Calculated properties

amorphous SiO2 with 4.1 OH/nm², band of the symmetric N-C stretch of CH3 bonded to N (one mode per cell) at the reacting site before the step O-H* + (O)2Hf(C5H5)(NMe2)* → (O)3Hf(C5H5)* + HNMe2 (earlier: HfCp(NMe2)3 binds at O-H and loses NMe2 as HNMe2, then the grafted group loses NMe2 as HNMe2 to another O-H), 1.5 nm² cell by rev-vdW-DF2 (remark: such values missed their lab check in r2SCAN+rVV10; one small patch, and a learned potential made the glass) -> harmonic wavenumber 941 cm-1